DFT results

crystal; symmetry; system; theory; remark; A_iso(²⁹Si) [MHz]; ²⁹Si anisotropic hyperfine parameter b (with A∥ = a + 2b) [MHz]
diamond cubic silicon; Fd-3m; iron at a substitutional site, charge 0, spin 2, about Cs symmetry, nucleus: Si with 3 Si at 2.34 to 2.36 Å and 1 Fe at 2.44 Å, 2.44 Å from the atom with the most spin; DD-PBE0 on HSE06 geometries; "rough, as it's sensitive to the k-mesh; the isotropic part lacks core polarization"; 9.07; 1.84
4H-silicon carbide; -; nitrogen interstitial, 4H polytype, charge +2, spin 1/2, about Cs symmetry, nucleus: Si with 4 C at 1.84 to 1.90 Å, 2.67 Å from the atom with the most spin; r2SCAN on HSE06 geometries; the isotropic part lacks core polarization; -44.9; -13.1
alpha-quartz silica; P3221; nitrogen–fluorine complex (N_O–F_i), charge +1, spin 1/2, about C1 symmetry, nucleus: Si with 3 O at 1.58 Å and 1 N at 1.84 Å, 1.84 Å from the atom with the most spin; PBEsol on HSE06 geometries; the isotropic part lacks core polarization; 21.6; 0.15
beta-Si3N4; P63/m; vacancy of Si next to interstitial O, charge -3, spin 1/2, about Cs symmetry, nucleus: Si with 4 N at 1.72 to 1.75 Å, 2.47 Å from the atom with the most spin, mean of 2 alike; DD-PBE0 on HSE06 geometries; the isotropic part lacks core polarization; -2.46; -2.79